Calculated properties

Calculations on K6O2BrCl (space group Cmmm) with r²SCAN+rVV10 shifted to the HSE06 gap yield a RI at 589 nm (along a) of 1.69, a n_b(589 nm) of 1.69 and a c-axis refractive index at 589 nm of 1.68.

Calculations on thallium tungsten oxide (Tl₄WO₅) (space group I4/m) with r2SCAN yield a volume of 18.1 Å³ per atom.

Calculations on Y₃Zn₉Al₂ intermetallic (space group Immm) with r2SCAN yield a bare Drude plasma energy of 4.13 eV, a lowest bare plasma energy over all polarisations of 3.51 eV, an energy of the lowest-lying plasmon of 13.80 eV, a −ε′/ε″ (633 nm) of 0.27, a fraction of incident sunlight absorbed by an opaque specimen of 37 % and a luminous transmittance of a 10 nm thick film of 23 %.

Calculations on CmVS₃ (space group Pnma) with r2SCAN yield a V–S nearest-neighbor distance of 2.29 angstrom and a minimum Cm–S interatomic distance of 2.89 angstrom.

Calculations on vanadium manganese cobalt germanide (VMn₄Co₁₀Ge₅) (space group R3̄m) with r2SCAN yield a vanadium site moment of 0.11 Bohr magnetons.

Calculations on strontium lanthanum gold germanide (SrLaAu₂Ge₂) (space group Imm2) with r2SCAN yield a Re(ε) at 633 nm of -4.6 and an imaginary part of the dielectric constant at a wavelength of 633 nm of 11.

With r2SCAN, we obtain for half-Heusler SnCoTa (space group F4̄3m) an energy above hull (E_hull) of 0.0 meV atom⁻¹, a crystal binding energy relative to isolated atoms of 5.56 eV atom⁻¹, a density ρ of 11.48 g/cm3 and a SOC-corrected formation energy of -0.246 eV atom⁻¹.

With r2SCAN, we obtain for scandium chromium telluride (Sc₆CrTe₂) (space group P6̄2m) a magnetic moment of 0.00 μB/atom.